First-principles data

compound & space group & case & method & remark & result \\
\hline
K4H4Te3S & P1 & - & rev-vdW-DF2 & doubtful: it includes the strain energy of another functional's geometry & E_f -0.6 eV atom⁻¹ \\
AuGa2La & R-3m, no. 166 & +1.5% biaxial strain in the (0001) plane & PET-MAD-S 1.6 (machine-learned potential) & without LO-TO splitting & highest Γ-point phonon frequency 161 1/cm \\
Cd2MgSTe2 & C2, no. 5 & - & PBEsol0+SOC & - & atomic volume 27 Å³/atom \\
CuNiSb2Sr2 & P-6m2, no. 187 & - & SevenNet-l3i5 (machine-learned potential) & - & E_f -0.7 eV atom⁻¹ \\
AlIn4Sb5 & Imm2, no. 44 & - & GGA-PBEsol & - & Debye temperature from elastic constants 207.3 K \\
HfMoP & P-62m & on the lattice of HfTiP & LDA & - & average DOS within approximately ±0.2 eV of the Fermi level 0.429 states/eV per atom \\
Gd3In3Pd2Rh4 & Imm2, no. 44 & - & PET-OMat-S (machine-learned potential) & - & E_f -0.7 eV atom⁻¹ \\
TiSeHI & R3m & - & rVV10 & - & C13 12.35 GPa; C33 49.92 GPa; C44 9.21 GPa; Poisson's ratio from the Hill-averaged bulk and shear moduli 0.281 \\